cubic Br6K2Pt, sheared by +3.6% between the [110] and [001] axes by r2SCAN -> hole mass (harmonic mean over directions) 1.111 m_e, energy relative to the unstrained cell 1.243 meV/atom, shear stress 0.358 GPa
Sn3GeSi2N8 [Pm], -3.6% biaxial strain in the (001) plane, other dimensions held by PBE+D3 -> electron effective mass 0.26 m_e
N3Ti2Zr [I4/mmm, tetragonal] by PBE -> volume 11 Å³/atom
CaCl4Mg, atomically thin sheet by HSE06 -> electron affinity 2.3 eV
δ′-NNb by LDA -> density of states within about 0.2 eV of the Fermi level 0.203 states/eV per atom
MoO6W [P4cc, tetragonal] by r2SCAN -> calculated smallest direct gap 1.205 eV
AlAs2Ga [P3m1, trigonal] by GFN1-xTB (tight binding) -> shear modulus (Hill average) 29.41 GPa, Young's modulus (Hill average) 76.09 GPa, energy relative to the Pmc21 structure 3.97 meV/atom
Br6K2Se [Fm-3m, cubic] by PBEsol+D3 -> calculated band gap 1.5 eV